| Compound | Space group | System | observed | Functional | Remark | Result |
|---|---|---|---|---|---|---|
| TaNbO5 | C2/m | neutral Nb-on-Ta antisite, 28-atom cell, from the pure elements | - | r2SCAN+rVV10 | doubtful: it includes the strain energy of another functional's geometry | formation energy E_f 0.6 eV |
| tantalum(IV) carbide | - | thin film exposing the (11-20) face, thickness of about 8 Å, with substitution of the outermost Ta by W | - | AM05 | - | workfunction 4.1 eV |
| monoclinic Ti3CN2 | C2/m | (100) face, t_film = 4.5 Å | - | DFT-LDA | doubtful: it includes the strain energy of another functional's geometry | surface formation energy 4.0 J/m² |
| WC-type molybdenum mononitride | P-6m2 | - | - | rev-vdW-DF2 | - | density of electronic states g(E) within roughly 0.2 eV on either side of the Fermi level 0.560 states/eV per atom; average electron speed at the Fermi level 6.167 10⁵ m/s |
| stishovite (silicon(IV) oxide) | P4_2/mnm | (101) face, t_film = 9.0 Å | SiO2 (amorphous): ionisation energy = 9.4 eV | GGA-PBEsol | - | IP 7.0 eV |
| In4AlP2As3 | I-4m2 | (100) surface, 8.4 Å film | - | GGA-PBEsol | - | IP 5.1 eV |
| Li4Ga4SiGe3 | P-43m | - | - | PET-OMat-S (machine-learned potential) | - | bulk modulus B 55 GPa |
| hafnium(IV) oxide | - | thin film exposing the (100) face, thickness of about 7 Å, with substitution of the outermost O by Se | - | GGA-PBEsol | - | workfunction 4.0 eV |
| orthorhombic ordered Hf0.25Zr0.25Ti0.5N | Pmmm | Nb_Zr defect, 1/4 substitution | - | GGA-PBEsol | - | substitution energy E_sub 1.2 eV |
| Ta3WN4 | Imm2 | (100) surface, 4.4 Å film | - | GGA-PBEsol | - | surface formation energy 3.2 J/m² |
| SrPbHfTiO6 | Pmmm | - | - | GGA-PBEsol | - | mass density 7.902 g/cm^3; average nearest-neighbor distance 2.143 angstrom; a-axis length 4.044 angstrom; unit-cell edge length b 5.648 angstrom; lattice constant c 5.678 angstrom; mean interatomic distance between strontium and its 12 nearest neighbouring atoms 2.829 angstrom |
| L12 CuNi3 | - | (111) face, t_film = 10.1 Å | - | WC | doubtful | density of electronic states g(E) within roughly 0.2 eV on either side of the Fermi level 1.404 states/eV per atom; near-EF spin polarization -66.62 % |
| trigonal In3Ga3PAs5 | P3m1 | Ga_In[0] defect (site 1 of 3), 36-atom host supercell, chemical potentials taken from the elemental phases | - | PET-OMat-S+D3(BJ) (machine-learned potential) | - | formation energy E_f -0.4 eV |
| cubic Mn2FeSi | Fm-3m | V_Si[0] defect, 32-atom simulation cell | - | GGA-PBEsol | not the ground state | mean outward NN displacement Δr around the defect -0.090 angstrom; max. displacement of host atoms 0.090 angstrom |
| trigonal PtCrSb2 | P-3m1 | - | - | MACE-MPA-0 (machine-learned potential) | - | GH 34.01 GPa; aggregate Young's modulus Y (VRH) 90.25 GPa; elastic constant C11 126.0 GPa; elastic constant C12 74.23 GPa; elastic constant C13 54.83 GPa; elastic constant C33 163.0 GPa |
| HfNiSi | F-43m | - | - | GGA-PBEsol | - | average volume per atom 16 A^3/atom |